Simulation summary

With rev-vdW-DF2, we obtain for RhPoAt (C2/m, monoclinic) (remark: doubtful: it includes the strain energy of another functional's geometry) a formation energy of -0.14 eV per atom.

With MACE-MPA-0 (machine-learned potential), we obtain for Ti6NiAg3Al2 (I4mm) a formation energy of -0.14 eV per atom.

With PBEsol, we obtain for Pb4CdTe3S2 (Imm2) a formation energy of -0.37 eV per atom.

Calculations on ordered W0.5Mo0.5Te2 (Pmn21, orthorhombic) with r2SCAN+D3(BJ) yield a formation energy of -0.20 eV per atom.

With BEEF-vdW, we obtain for Mn2Co3CuNi2 (Fmmm, orthorhombic) (remark: doubtful) a formation energy of 0.03 eV per atom.

With PBEsol, we obtain for ordered Zr0.5Hf0.5O2 (I41/a, tetragonal) a formation energy of -3.59 eV per atom.

With WC, we obtain for AgSbSe (Pnma, orthorhombic) (remark: doubtful: it includes the strain energy of another functional's geometry) a formation energy of -0.03 eV per atom.

Calculations on NbSn2 (Fddd, orthorhombic) with HSE06 yield a formation energy of -0.18 eV per atom.

Calculations on Zr6C4NO (C2/m, monoclinic) with PBEsol yield a formation energy of -1.47 eV per atom.

With HSE06, we obtain for a sheet of CoI3 (R-3) (1 layer) (remark: doubtful: it includes the strain energy of another functional's geometry) a formation energy of -0.36 eV per atom.

Calculations on AgSbH4F2 (I4/mmm, tetragonal) with SevenNet-0 (machine-learned potential) yield a formation energy of -0.46 eV per atom.

Calculations on W2Mo2Co (Cm, monoclinic) with PBEsol yield a formation energy of 0.18 eV per atom.